Computed values

We ran DFT (r2SCAN) on orthorhombic BaB2C6 (Fmm2) and found that its volume is 13 Å³/atom.